Calculations on TaFe4Zn (F-43m) with LDA yield a bulk modulus K of 240 GPa.
With PBEsol, we obtain for Sc4SbAsS2 (R-3m) (2/2 superlattice) an atomic volume of 19 Å3/atom.
With r2SCAN, we obtain for HgCdOTe (I212121) (1/1 superlattice) a formation energy from the elements of -0.5 eV per atom.
With rev-vdW-DF2, we obtain for CrMnS4 (P-3m1) (2/2 superlattice) a formation energy from the elements of -0.7 eV per atom.
With r2SCAN, we obtain for ordered Sr0.5Ca0.5O (P-3m1) (3/3 superlattice) a me* of 0.59 mₑ.
With r2SCAN, we obtain for FeAlAg2S4 (I-4) a largest local magnetic moment (spin contribution) of 3.655 Bohr magnetons.
Calculations on BiAlCsH (P3m1) with PBEsol yield an atomic volume of 29 Å3/atom.
With PBEsol, we obtain for Rb2TiCl5 (P4/mmm) a magnetic moment per atom of 0.1 μB per atom.
With rMS-RPBEl, we obtain for ordered PdPbSe0.5S0.5 (P21) (4/4 superlattice) an electronic DOS in a window of about ±0.4 eV centered on the Fermi energy of 0.290 states/eV per atom.
With MACE-MPA-0 (machine-learned potential), we obtain for SnCu2MgSe4 (P-42m) an atomic volume of 25 Å3/atom.
With HSE12s, we obtain for a two-dimensional structure of Mn2SSe2 (double layer, interlayer rotation 180°, Se–Se eclipsed across the interface) a magnetic moment per atom of 1.6 μB per atom.
Calculations on ScTaN2 (R3m) with PBEsol yield an electronic DOS in a window of about ±0.4 eV centered on the Fermi energy of 0.101 states/eV per atom.
With LDA, we obtain for Sc2SbS (R-3m) an electronic DOS in a window of about ±0.4 eV centered on the Fermi energy of 0.475 states/eV per atom.
With LDA, we obtain for SnAgCo2 (P4/mmm) a formation energy from the elements of 0.2 eV per atom.
Calculations on VPdAu (Pmmm) (1 + 1 superlattice) with SevenNet-l3i5 (machine-learned potential) yield a Hill-averaged shear modulus GH of 31.41 GPa, an aggregate Young's modulus Y (VRH) of 88.79 GPa, a Poisson's ratio νH in the Hill approximation of 0.413, a polycrystalline longitudinal sound velocity of 4.103 km/s, a S-wave velocity of the polycrystalline material of 1.576 km/s and a θD from elastic constants of 213.4 K.
Calculations on Pd3Co4Fe (I4/mmm) with LDA (remark: doubtful: it includes the strain energy of another functional's geometry) yield a formation energy from the elements of 0.1 eV per atom.